| formula | space group | system | method | result |
|---|---|---|---|---|
| tetragonal Ru2NiCu | P4/mmm | (110) face, 9.0 Å film | HSE06 | density of states within about 0.2 eV of the Fermi level 0.924 states/eV per atom |
| orthorhombic Ba2MgBi2 | Cmc21 | (110) face, 4.8 Å film | r2SCAN | surface energy 0.52 J/m2 |
| Si4C | R-3m | (11-20) surface, 5.2 Å film | PBEsol | density of states within about 0.2 eV of the Fermi level 0.186 states/eV per atom |
| BaMgAg | P4/nmm | (100) surface, 11.7 Å film | r2SCAN | work function 2.76 eV |